DFT results

Compound, Space group, System, Functional, Result
rhombohedral MnZrF₆ (manganese hexafluorozirconate), "R-3, no. 148", on the lattice of MnVF6, hybrid DFT (HSE06), calculated bandgap energy 5.27 eV
triclinic NaInP₂Se₃S₃, "P1, no. 1", on the lattice of NaAlP2Se3S3, PET-OMat-S+D3(BJ) (machine-learned potential), lowest ω_opt(Γ) (< 0 if imaginary) 32.84 cm⁻¹
trigonal Ba₂SrGa₂, "P-3m1, no. 164", -, hybrid DFT (HSE06), calculated bandgap energy 0.00 eV
In5As4Sb, I-4m2, -, hybrid DFT (HSE06), calculated lowest direct band-gap energy E_dir 0.203 eV
tetragonal barium tungstate, -, -, hybrid DFT (HSE06), calculated bandgap energy 6.42 eV
hexagonal TaAl₂, "P6/mmm, no. 191", on the lattice of ZrAl2, DFT-PBEsol, lowest ω_opt(Γ) (< 0 if imaginary) -33.13 cm⁻¹
trigonal ordered Sn₀.₂₅Si₀.₇₅, "P-3m1, no. 164", at 3 GPa, PET-OMat-S (machine-learned potential), "lattice thermal conductivity at room temperature, averaged over x, y and z 34.76 W m⁻¹ K⁻¹; κph(300 K) perpendicular to the c axis 39.03 W m⁻¹ K⁻¹; c-axis component of the lattice thermal conductivity tensor at room temperature 26.21 W m⁻¹ K⁻¹; average lattice thermal conductivity of the isotopically pure crystal at room temperature 37.54 W m⁻¹ K⁻¹"
rhombohedral MgZn₃S₂Te₂, "R3m, no. 160", -, PET-OMAD-S (machine-learned potential), heat of formation -0.71 eV atom⁻¹